- α-CdUO₄, +1.5% equibiaxial strain in (0001): HSE06 hybrid DFT calculated E_g^dir 3.751 eV, harmonic mean of the directional hole effective masses 1.726 m0
- Ti₄ZrS₁₀ in P-3m1, #164: HSE06+D3(BJ) calculated E_g^dir 1.218 eV
- Li2RaTiSe4 in I-42m: sX-LDA calculated E_g^dir 2.487 eV, harmonic mean of the directional hole effective masses 0.700 m0
- C10H16O5 in P1, at 2 GPa: HSE06+D3 calculated E_g^dir 7.461 eV
- Cu₃LiNaKP₂ in R3m, #160: SOGGA11-X calculated E_g^dir 2.932 eV, median energy of optical transitions 5.473 eV
- Sc2GaAlN4 in I-4, -1.5% uniaxial strain along [110]: DSH calculated E_g^dir 4.772 eV
- HfBa₂O₄ in I4/mmm, #139: HSE06 hybrid DFT calculated E_g^dir 5.107 eV
- Sr2Ni3O8 in C2/m: HSE06 hybrid DFT calculated E_g^dir 2.541 eV